Q: What does HSE give for RbTlBiF$_6$ [P2$_1$/c, no. 14]?
A: The calculated E$_g$ (direct) is 2.39 eV and the bandgap calculated with spin–orbit coupling (SOC) is 2.41 eV.

Task: estimate the HSE result for KGaTe$_2$ [I$\bar{4}$2d, no. 122].
Answer: calculated E$_g$ (direct) 2.20 eV, bandgap calculated with spin–orbit coupling (SOC) 2.04 eV, volumetric mass density 4.08 g/cc and energy relative to competing phases 35 meV/atom

Q: What does r2SCAN+U give for CuGaCrO$_4$ [C2/c, no. 15]?
A: The calculated E$_g$ (direct) is 0.99 eV.

Q: What does HSE give for NiN$_2$O$_2$F$_4$ [C2/m, no. 12]?
A: The calculated E$_g$ (direct) is 2.55 eV.

Task: estimate the r2SCAN+rVV10 result for LiTl$_2$CuSiTe$_4$ [Ima2, no. 46].
Answer: calculated E$_g$ (direct) 0.85 eV

Q: What does HSE give for HgAs$_2$S$_4$ [P1, no. 1]?
A: The calculated E$_g$ (direct) is 2.21 eV and the bandgap calculated with spin–orbit coupling (SOC) is 1.57 eV.

Task: estimate the r²SCAN result for KLiHgGe [P2$_1$/m, no. 11].
Answer: calculated E$_g$ (direct) 0.64 eV

Q: What does r2SCAN+U give for Ni$_2$Al$_2$O$_5$ [Pmma, no. 51]?
A: The calculated E$_g$ (direct) is 3.86 eV.